{"compound": "amorphous HfO2 with 6.7 OH per nm²", "system": "reaction O-H* + HfCl4 → O-HfCl3* + HCl at a full inhibitor layer of pinacolborane (bound by HBpin + H* → BC6H12O2* + H2; 3.3 per nm²), less one molecule per cell,, 1.19 nm² cell, gas at 10 Pa", "method": "transition-state theory on HSE06-D3(BJ)//r²SCAN+rVV10", "remark": "not checked against measurements; from a constrained structure, not a true saddle; one patch of a glass that a learned potential made; the rate leaves out the wait in a deeper state, so may be far too fast; the top may be a constrained point on the way into the layer; with estimated vibrations", "log10 of the net rate per site in s⁻¹ at 150 °C, ignoring competing reactions": 4.2, "log10 of the net rate per site in s⁻¹ at 250 °C, ignoring competing reactions": 4.1, "log10 of the net rate per site in s⁻¹ at 350 °C, ignoring competing reactions": 4.0}
{"compound": "clean tungsten (110) surface", "system": "reaction Hf(NMe2)4 → Hf(NMe2)3* + NMe2* (Hf(NMe2)4 = tetrakis(dimethylamido)hafnium) at a full inhibitor layer of CF3C2H4SH (bound by CF3C2H4SH → C3H4SF3* + ½ H2; 6.1 per nm²), 1.48 nm² surface unit cell, gas-phase pressure of 10 Pa", "method": "transition-state theory on rev-vdW-DF2//r²SCAN+rVV10", "remark": "not checked against measurements; a surface atom is drawn up, over an unknown barrier; from a constrained structure, not a true saddle; the final products' energy is unknown; with estimated vibrations", "log10 of the net rate per site in s⁻¹ at 150 °C, ignoring competing reactions": -118.1, "log10 of the net rate per site in s⁻¹ at 250 °C, ignoring competing reactions": -96.9, "log10 of the net rate per site in s⁻¹ at 350 °C, ignoring competing reactions": -82.4}
{"compound": "clean copper (111) surface", "system": "reaction C4H7O2* → C4H7O* + O* at a full inhibitor layer of butanoic acid (bound by nPrCOOH → C4H7O2* + ½ H2; 6.1 per nm²), 1.48 nm² surface unit cell", "method": "transition-state theory on r²SCAN+rVV10", "remark": "this method missed its lab check on layers' densities and losses; faster ways of decomposing weren't searched; the product can fall back, so it assumes a further step that takes 1 s; the products may lie far above their lowest places; with estimated vibrations", "log10 of the net rate per site in s⁻¹ at 150 °C, ignoring competing reactions": -20.3, "log10 of the net rate per site in s⁻¹ at 250 °C, ignoring competing reactions": -16.4, "log10 of the net rate per site in s⁻¹ at 350 °C, ignoring competing reactions": -13.8, "log10 of the net rate per site in s⁻¹ at 450 °C, ignoring competing reactions": -12.0}
{"compound": "clean molybdenum (110) surface", "system": "reaction C3H10NSi* → CH3* + C2H7NSi* at a full inhibitor layer of hexamethyldisilazane (bound by SiMe3(NHSiMe3) → SiC3H10N* + SiC3H9*; 1.3 per nm²), 1.54 nm² surface unit cell", "method": "transition-state theory on r²SCAN+rVV10", "remark": "this method missed its lab check on layers' densities and losses; faster ways of decomposing weren't searched; the product can fall back, so it assumes a further step that takes 1 s; the products may lie far above their lowest places; with estimated vibrations", "log10 of the net rate per site in s⁻¹ at 150 °C, ignoring competing reactions": 3.2, "log10 of the net rate per site in s⁻¹ at 250 °C, ignoring competing reactions": 4.9, "log10 of the net rate per site in s⁻¹ at 350 °C, ignoring competing reactions": 4.6, "log10 of the net rate per site in s⁻¹ at 450 °C, ignoring competing reactions": 3.8}
{"compound": "H/O/TiN(111) with a full O layer on the next-layer N sites and an H:O ratio of 1:3, H sitting on O", "system": "reaction O-H* + Ru(PhEt)(Et-chd) → O-Ru(Et-chd)(PhEt·H)* (Ru(PhEt)(Et-chd) = (1-ethyl-1,4-cyclohexadiene)(ethylbenzene)ruthenium), 0.93 nm² surface unit cell, gas-phase pressure of 10 Pa", "method": "transition-state theory on rev-vdW-DF2//r²SCAN+rVV10", "remark": "this method missed its lab check on sticking probabilities; a higher saddle may lie on the way; a structure isn't fully relaxed; crowded by its periodic images; the path runs on past a lower product; the product can fall back, so it assumes a further step that takes 1 s; with estimated vibrations", "log10 of the net rate per site in s⁻¹ at 150 °C, ignoring competing reactions": -17.8, "log10 of the net rate per site in s⁻¹ at 250 °C, ignoring competing reactions": -17.7, "log10 of the net rate per site in s⁻¹ at 350 °C, ignoring competing reactions": -17.6, "log10 of the net rate per site in s⁻¹ at 450 °C, ignoring competing reactions": -17.5}
{"compound": "Ru(0001) with O adatoms occupying 25% of the hcp hollow sites in a (2×2) array", "system": "reaction Ru(EtCp)2 → C14H17Ru* + H* (by C-H scission, with the H going to the surface's O; Ru(EtCp)2 = bis(ethylcyclopentadienyl)ruthenium) at a full inhibitor layer of butanethiol (bound by BuSH → C4H9S* + ½ H2; 5.7 per nm²), less one molecule per cell,, 1.76 nm² surface unit cell, gas-phase pressure of 10 Pa", "method": "transition-state theory on r²SCAN+rVV10", "remark": "not checked against measurements; from a constrained structure, not a true saddle; the final products' energy is unknown; the inhibitors move aside, over an unknown barrier; the reference layer relaxed to a lower form; with estimated vibrations", "log10 of the net rate per site in s⁻¹ at 150 °C, ignoring competing reactions": -35.2, "log10 of the net rate per site in s⁻¹ at 250 °C, ignoring competing reactions": -28.7, "log10 of the net rate per site in s⁻¹ at 350 °C, ignoring competing reactions": -24.2}
{"compound": "wurtzite-type CoO(0001) surface with a bridging OH coverage of 5.7 nm⁻² (model of the native oxide of Co)", "system": "reaction HfCp2Me2 → Hf(C5H5)2Me* + Me* (HfCp2Me2 = bis(cyclopentadienyl)dimethylhafnium), 1.40 nm² surface unit cell, gas-phase pressure of 10 Pa", "method": "transition-state theory on optB88-vdW//r²SCAN+rVV10", "remark": "r2SCAN+rVV10 missed its lab check on sticking probabilities; a lower path may exist; the product can fall back, so it assumes a further step that takes 1 s; this method nearly closes the oxide's gap", "log10 of the net rate per site in s⁻¹ at 150 °C, ignoring competing reactions": 3.0, "log10 of the net rate per site in s⁻¹ at 250 °C, ignoring competing reactions": 1.2, "log10 of the net rate per site in s⁻¹ at 350 °C, ignoring competing reactions": -1.2, "log10 of the net rate per site in s⁻¹ at 450 °C, ignoring competing reactions": -3.0}
{"compound": "non-crystalline Si3N4 with 4.3 surface NH2 and 4.3 surface NH per square nanometer", "system": "reaction N-H* + HfCl4 → N-HfCl3* + HCl at a full inhibitor layer of phenol (bound by phenol → C6H5O* + H*; 1.7 per nm²), 1.16 nm² surface unit cell, gas-phase pressure of 10 Pa", "method": "transition-state theory on r²SCAN+rVV10", "remark": "not checked against measurements; its edge-sharing tetrahedra may be unusually reactive; one patch of a glass that a learned potential made; the slab has a lower form; with estimated vibrations", "log10 of the net rate per site in s⁻¹ at 150 °C, ignoring competing reactions": 4.1, "log10 of the net rate per site in s⁻¹ at 250 °C, ignoring competing reactions": 4.1, "log10 of the net rate per site in s⁻¹ at 350 °C, ignoring competing reactions": 4.1}
{"compound": "methylated amorphous SiO2 (a model of SiOCH), with 2.8 Si-CH3 and 1.4 OH per nm², carrying the product of O-H* + CoCp(CO)2 → O-Co(CO)2* + CpH", "system": "reaction Co(CO)2* + H2 → CoH(CO)2* + H* (with that H on an atom that held the fragment), 1.45 nm² surface unit cell, gas-phase pressure of 10 Pa", "method": "transition-state theory on rev-vdW-DF2//r²SCAN+rVV10", "remark": "not checked against measurements; a structure isn't fully relaxed; one patch of a glass that a learned potential made; the product can fall back, so it assumes a further step that takes 1 s; the slab may have a lower form; with estimated vibrations", "log10 of the net rate per site in s⁻¹ at 150 °C, ignoring competing reactions": -10.1, "log10 of the net rate per site in s⁻¹ at 250 °C, ignoring competing reactions": -10.3, "log10 of the net rate per site in s⁻¹ at 350 °C, ignoring competing reactions": -10.4, "log10 of the net rate per site in s⁻¹ at 450 °C, ignoring competing reactions": -10.6}
{"compound": "a-TiO2 (4.1 OH/nm²)", "system": "reaction O-[C3H9Si]* + TiCl4 → O-TiCl3* + [C3H9Si]Cl at a full inhibitor layer of (dimethylamino)trimethylsilane (bound by SiMe3(NMe2) + H* → SiC3H9* + C2H7N; 3.4 per nm²), less one molecule per cell,, 1.46 nm² surface unit cell, gas-phase pressure of 10 Pa", "method": "transition-state theory on r²SCAN+rVV10", "remark": "not checked against measurements; one patch of a glass that a learned potential made; with estimated vibrations", "log10 of the net rate per site in s⁻¹ at 150 °C, ignoring competing reactions": -4.0, "log10 of the net rate per site in s⁻¹ at 250 °C, ignoring competing reactions": -3.4, "log10 of the net rate per site in s⁻¹ at 350 °C, ignoring competing reactions": -3.0}